Calculated properties

compound, theory, remark, common logarithm of an upper bound on the high-pressure-limit rate constant in s⁻¹ at 200 °C, common logarithm of an upper bound on the high-pressure-limit rate constant in s⁻¹ at 300 °C, common logarithm of an upper bound on the high-pressure-limit rate constant in s⁻¹ at 400 °C
gas-phase reaction Ag(MeCp) → Ag + MeCp, a collision-limit estimate on ωB97M-V//PBE0-D3(BJ), not checked against measurements, 0.9, 3.6, 5.5